DFT results

We ran DD-PBE0 on HSE06 geometries on the V_O–Si_Y pair in cubic Y2O3 (charge 0, spin 1/2, on the Y site with 6 O at a mean 2.28 Å, about C1 symmetry, nucleus: Y with 5 O at 2.21 to 2.32 Å, 3.22 Å from the atom with the most spin) (remark: this charge is never the stable one; the isotropic part lacks core polarization) and found that its ⁸⁹Y isotropic hyperfine coupling constant is 4.37 MHz and its axial component b of the ⁸⁹Y hyperfine tensor (where A∥ = a + 2b) is -1.72 MHz.
When the Y_Ge–N_O pair in hexagonal GeO2 (charge +1, spin 1/2, about C1 symmetry, nucleus: Y with 5 O at 2.05 to 2.81 Å and 1 N at 2.37 Å, part of the defect, 2.37 Å from the atom with the most spin) is calculated with r2SCAN on HSE06 geometries (remark: a lower, rearranged state exists; the isotropic part lacks core polarization), the ⁸⁹Y isotropic hyperfine coupling constant is 7.92 MHz and the axial component b of the ⁸⁹Y hyperfine tensor (where A∥ = a + 2b) is -0.88 MHz.
When W on Hf's site next to Y on Hf's site in monoclinic HfO2 [P21/c] (charge -1, spin 1, about C1 symmetry, nucleus: Y with 7 O at 2.17 to 2.36 Å, part of the defect, 3.31 Å from the atom with the most spin) is calculated with r2SCAN on HSE06 geometries (remark: hardly checked against measurements for such a metal; the isotropic part lacks core polarization), the ⁸⁹Y isotropic hyperfine coupling constant is -1.34 MHz and the axial component b of the ⁸⁹Y hyperfine tensor (where A∥ = a + 2b) is -0.14 MHz.
When the H_i–Y_Zr pair in monoclinic ZrO2 (charge +1, spin 1/2, about C1 symmetry, nucleus: Y with 7 O at 2.16 to 2.47 Å, part of the defect, 2.47 Å from the atom with the most spin) is calculated with r2SCAN on HSE06 geometries (remark: a lower, rearranged state exists; the isotropic part lacks core polarization), the ⁸⁹Y isotropic hyperfine coupling constant is -0.12 MHz and the axial component b of the ⁸⁹Y hyperfine tensor (where A∥ = a + 2b) is -2.04 MHz.
When the Y_Zr–Ta_Hf pair in ZrHfO4 [Pc] (polar orthorhombic phase, Hf and Zr in alternate (001) planes, charge +1, spin 1/2, about C1 symmetry, nucleus: Y with 8 O at 2.19 to 3.02 Å, part of the defect, 2.38 Å from the atom with the most spin) is calculated with r2SCAN on HSE06 geometries (remark: a lower, rearranged state exists; the isotropic part lacks core polarization), the ⁸⁹Y isotropic hyperfine coupling constant is 1.43 MHz and the axial component b of the ⁸⁹Y hyperfine tensor (where A∥ = a + 2b) is -0.54 MHz.